Calculated properties

HISS predicts that Y2NiZn [P4/mmm] has a bulk modulus of 74 GPa.

r²SCAN gives ordered Mg0.2Zn0.8Se0.8Te0.2 [Imm2] a longest distance from Zn to its first shell of neighbours of 2.606 Å.

r²SCAN predicts that Ti2W3Si2C7 [R3m] (ε_[0001] = -1%, uniaxial) has a lattice constant a of 3.209 Å, a lattice constant c of 57.42 Å, a density of 7.662 g/cm³, a mean distance to the nearest neighbour of 1.964 Å, a shortest distance from Ti to its first shell of neighbours of 1.973 Å and a longest distance from Ti to its first shell of neighbours of 2.135 Å.

DSH predicts that C7H4Cl2O [P2_1] has a theoretical band gap of 5.26 eV.

r²SCAN predicts that Fe5PdB2 [Immm] (in the ferromagnetic phase) has a net magnetic moment of 1.49 μB/atom.

r²SCAN predicts that KSbF4 [C2] has a formation energy of -2.74 eV/atom.

r²SCAN predicts that Cs2Lu2Bi2S [I4/mmm] (+0.8% uniaxial strain along [100]) has a volume of 38.2 Å³/atom.

GGA-PBEsol gives SrCaMgAl7 [P-4m2] a density of states within about 0.4 eV of the Fermi level of 0.286 states/eV per atom.

HSE gives Co5Mn4 [I4/mmm] (ε_[100] = +3.6%, uniaxial) a theoretical band gap of 0.00 eV.

vdW-DF-cx predicts that SnCd2MgO4 [Imm2] (P = 10 GPa) has a density of states within about 0.2 eV of the Fermi level of 0.104 states/eV per atom.

TASK gives VNb3O10 [Pm] a theoretical band gap of 2.37 eV.

LDA+U gives Ga2MnS2Se2 [P1] a net magnetic moment of 0.71 μB/atom.